Computed values

Q: What does LAK on r²SCAN geometries give for an O atom (bonded to 2 In and 1 Ga; 2.89 Å from the defect) at an O vacancy holding one H (charge +1; as H on metal; the missing O was bonded to 2 Ga and 1 Zn; nearest metals Ga at 1.8 Å, Zn at 2.0 Å, Ga at 2.8 Å, In at 2.9 Å and In at 3.4 Å) in amorphous form of InGaZnO4 (remark: such values missed their lab check; a learned potential made the glass; includes a lasting rearrangement of the glass)?
A: The ¹⁷O quadrupolar coupling constant C_Q is -4.90 MHz.